First-principles data

trigonal AlGaSb₂ (P3m1, no. 156), +2% biaxial strain in the (11-20) plane / vdW-DF / lowest zone-center optical phonon frequency (negative if imaginary) 44.75 1/cm
tetragonal InLiO (P4/mmm, no. 123) / PBE / lowest zone-center optical phonon frequency (negative if imaginary) 78.35 1/cm
monoclinic O₄TiZr (C2/m, no. 12) / PET-OMat-S (machine-learned potential) / lowest zone-center optical phonon frequency (negative if imaginary) 105.4 1/cm
cubic BBiSc₃ (Pm3̄m, no. 221) / PBE / lowest zone-center optical phonon frequency (negative if imaginary) 106.6 1/cm
PtSi (P213), on the lattice of CoSi / SevenNet-0 (machine-learned potential) / lowest zone-center optical phonon frequency (negative if imaginary) 95.22 1/cm
orthorhombic CoCu (Pmmn, no. 59) / PBEsol / lowest zone-center optical phonon frequency (negative if imaginary) 136.1 1/cm
tetragonal CNTiZr (P4/mmm, no. 123), +1.5% uniaxial strain along [100] / SevenNet-0 (machine-learned potential) / lowest zone-center optical phonon frequency (negative if imaginary) 157.3 1/cm
orthorhombic MgO₂Zn (Pmc2₁, no. 26), +3% uniaxial strain along [100], other dimensions held / r2SCAN / lowest zone-center optical phonon frequency (negative if imaginary) 105.3 1/cm / average electronic part of the relative permittivity 3.424 / direction-averaged n(0) 1.850
orthorhombic F₃PY₂ (Cmmm, no. 65), at 6 GPa / PBEsol (remark: doubtful: two programs disagree under PBEsol) / lowest zone-center optical phonon frequency (negative if imaginary) -99.07 1/cm
cubic GeSi₇ (P4̄3m, no. 215), -0.75% biaxial strain in the (001) plane / PBEsol / lowest zone-center optical phonon frequency (negative if imaginary) 107.8 1/cm
orthorhombic GeRu₂Si (Pmn2₁, no. 31) / MACE-MPA-0 (machine-learned potential) / lowest zone-center optical phonon frequency (negative if imaginary) 109.8 1/cm
orthorhombic Hf₂O₈TiZr (C222, no. 21), +1.5% biaxial strain in the (001) plane / r2SCAN / lowest zone-center optical phonon frequency (negative if imaginary) 103.5 1/cm
monoclinic NbPtS₂Se₂ (P2/m, no. 10) / LDA / lowest zone-center optical phonon frequency (negative if imaginary) -151.9 1/cm
r-BN (R3m) / optB86b-vdW / lowest zone-center optical phonon frequency (negative if imaginary) 736.6 1/cm
hexagonal Cl₃La (P6₃/m, no. 176) / PBE / lowest zone-center optical phonon frequency (negative if imaginary) 76.39 1/cm
MoS₂, sheet, on the lattice of MoSe2 / PBEsol / lowest zone-center optical phonon frequency (negative if imaginary) 273.2 1/cm
NbP (P-6m2), on the lattice of MoP / PET-OMat-S (machine-learned potential) / lowest zone-center optical phonon frequency (negative if imaginary) 425.8 1/cm
ScHO2 (Cmc21), at 6 GPa / CHGNet 0.3.0+D3(BJ) (machine-learned potential) / lowest zone-center optical phonon frequency (negative if imaginary) 132.7 1/cm
tetragonal AsCd₂RbS (I4̄m2, no. 119) / PBE+D3(BJ)+U / lowest zone-center optical phonon frequency (negative if imaginary) 10.88 1/cm
monoclinic Cd₈S₃Se₂Te₃ (Pm, no. 6) / MACE-MPA-0 (machine-learned potential) / lowest zone-center optical phonon frequency (negative if imaginary) 26.96 1/cm
tetragonal N₂Rb (I4/mmm, no. 139), +1.5% biaxial strain in the (100) plane, other dimensions held / PET-OMat-S (machine-learned potential) / lowest zone-center optical phonon frequency (negative if imaginary) 132.9 1/cm
trigonal Cd₂HgS₂Se (P3m1, no. 156) / PET-OMAD-S (machine-learned potential) / lowest zone-center optical phonon frequency (negative if imaginary) 23.71 1/cm
rhombohedral F₂NaTl (R3̄m, no. 166) / PBEsol / lowest zone-center optical phonon frequency (negative if imaginary) 51.23 1/cm
BAlP2 (P-4m2), +3% shear strain between [110] and [001] / PET-OMat-S (machine-learned potential) / lowest zone-center optical phonon frequency (negative if imaginary) 195.1 1/cm